Compound	Space group	Theory	Result
Pd4Sc3Zn2	#12	r2SCAN meta-GGA	elastic stiffness constant C11 168 GPa; elastic stiffness constant C12 86.4 GPa; elastic stiffness constant C13 89.7 GPa; elastic stiffness constant C22 200 GPa; elastic stiffness constant C23 64.9 GPa; elastic stiffness constant C33 185 GPa
AlCl4Cs	#62	r²SCAN+rVV10	elastic stiffness constant C44 3.9 GPa; elastic stiffness constant C55 8.3 GPa; elastic stiffness constant C66 2.7 GPa